First-principles data

## MgHg2Te3 (Imm2), at 2 GPa
PET-OMat-S (machine-learned potential) results
lowest optical phonon at the zone centre (negative if imaginary): 20.41 cm⁻¹

## TiRu5 (Cmmm)
LDA (VWN) results
density of states within about 0.2 eV of the Fermi level: 1.068 states/eV per atom

## PtPdSe$_4$ (P2$_1$/c), (001)-plane biaxial strain: +1.5%
rVV10 results
energy relative to the unstrained cell: 4.175 meV/atom
mean in-plane stress, positive in tension: 1.630 GPa

## ordered Hf$_{0.5}$Zr$_{0.5}$B$_2$ (Immm), with the lattice vectors of HfTaB$_4$
optB86b-vdW results
calculated band gap: 0.00 eV

## TaAl2 (P4/mmm)
PET-OMat-S (machine-learned potential) results
volume: 21.6 Å³ per atom

## AlCl2I (C2/m)
DFT-LDA results
lowest optical phonon at the zone centre (negative if imaginary): 35.55 cm⁻¹

## ordered PbSe$_{1.5}$S$_{0.5}$ (Fmm2)
DFT (PBEsol) results
lowest optical phonon at the zone centre (negative if imaginary): -51.08 cm⁻¹

## ordered MnS$_{0.8}$Se$_{0.2}$ (Cm)
DFT (PBEsol) results
remark: not the ground state
net magnetic moment: 2.35 μB per atom

## CoSbS$_4$ (C2/m)
r2SCAN meta-GGA results
calculated smallest direct gap: 1.202 eV

## Mg$_2$HgZn$_3$Se$_6$ (P3m1)
N12-SX results
calculated band gap: 1.43 eV

## Pb$_3$SSe$_2$ (C2/m)
B1WC results
calculated band gap: 0.85 eV

## ordered Sn$_{0.6}$Ge$_{0.1}$Si$_{0.3}$ (R3m)
PET-OMAD-S (machine-learned potential) results
elastic constant C44: 13.91 GPa
Poisson's ratio (Hill average): 0.333
Vickers hardness (empirical estimate): 2.862 GPa
longitudinal speed of sound in a polycrystal: 3.878 km/s
transverse speed of sound in a polycrystal: 1.939 km/s
elastic Debye temperature: 211.7 K

## Cu$_6$ZnGe (P$\bar{6}$m2)
HSE06 hybrid DFT results
density of states within about 0.2 eV of the Fermi level: 0.258 states/eV per atom

## Cu7In (Fm-3m)
DFT (PBEsol) results
formation energy: 0.04 eV per atom

## ordered Mg$_{0.25}$Cd$_{0.75}$Se$_{0.75}$Te$_{0.25}$ (P3m1)
v2-sregTM results
mean electron effective mass: 0.12 electron masses

## Mg$_2$Cu$_6$B (Fm$\bar{3}$m)
BEEF-vdW results
remark: without LO-TO splitting
highest zone-center phonon frequency: 542 cm⁻¹

## ZrMnCo3Cu (R3m, rhombohedral)
DFT (PBEsol) results
formation energy: -0.14 eV per atom

## ScHfO$_2$ (P6$_3$/mmc)
r2SCAN meta-GGA results
formation energy: -2.68 eV per atom

## Ta$_2$HfW$_3$ (Cmmm), with the lattice vectors of Ta$_2$NbW$_3$
DFT (PBEsol) results
density of states within about 0.2 eV of the Fermi level: 0.918 states/eV per atom
Drude plasma energy (mean over directions): 7.429 eV
resistivity times mean free path, ρλ (mean over directions): 6.145 10⁻¹⁶ Ω m²

## Ga$_2$FeAsS$_3$ (Cm), with the lattice vectors of Ga$_2$AlAsS$_3$
MGGAC results
largest spin moment on one atom: 3.838 μB

## Ti$_3$N (R$\bar{3}$c)
PBEsol+U results
density of states within about 0.2 eV of the Fermi level: 0.691 states/eV per atom

## ZrSc$_7$Sb$_4$ (I$\bar{4}$2m)
BLYP results
remark: doubtful: it includes the strain energy of another functional's geometry
formation energy: -0.69 eV per atom

## Pd$_3$Se$_2$ (R32), 5 GPa
r2SCAN meta-GGA results
lattice constant a: 6.371 Å
lattice constant c: 7.708 Å
density: 8.772 g/cm³
mean distance to the nearest neighbour: 2.502 Å
shortest distance from Pd to its first shell of neighbours: 2.502 Å
longest distance from Pd to its first shell of neighbours: 2.751 Å

## WRh (Pmma), (010)-plane biaxial strain: +2.4%
HSE06 hybrid DFT results
calculated band gap: 0.00 eV
experiment: unstrained WRh (phase not stated): band gap 0 eV (a metal, no gap)